crystal & symmetry & case & functional & remark & result \\
\hline
In$_{8}$N$_{5}$P$_{3}$ & Pm & - & HISS & - & density of states N(E) averaged over approximately E$_{F}$ ± 0.4 eV 0.041 states/eV per atom \\
(10$\bar{1}$0) CsNiI$_{3}$ surface & P6$_{3}$/mmc & d$_{slab}$ = 6.8 Å & r2SCAN meta-GGA & not the ground state & net magnetization 0.4 μB/atom \\
(110) ordered Zr$_{0.8}$Ti$_{0.2}$Zn surface & P4/mmm & d$_{slab}$ = 6.9 Å & r²SCAN+D3(BJ)-ATM & - & specific surface energy 2.0 J m-2 \\
(010) Y$_{2}$NiGe surface & P2$_{1}$/m & d$_{slab}$ = 4.1 Å & HSE06 hybrid DFT & - & theoretical lowest direct band-gap energy E$_{dir}$ 0.375 eV \\
Ba2SrS3 & P-3m1 & (10-10) surface, 15.2 Å film & SCAN & - & ionisation energy 3.8 eV \\
CaNiCu$_{4}$ & P$\bar{6}$m2 & neutral native nickel interstitial, 36 atoms/cell & DFT-LDA & - & density of states N(E) averaged over approximately E$_{F}$ ± 0.4 eV 0.400 states/eV per atom \\
LaCoN$_{3}$ & C2/m & - & DD-r²SCANH & - & theoretical widest band gap in the vicinity of the Fermi level 1.347 eV; theoretical energy separation between the highest filled and lowest empty states 1.347 eV \\
Ni$_{5}$PdAgBi & Amm2 & - & DFT (PBEsol) & - & net magnetization 0.1 μB/atom \\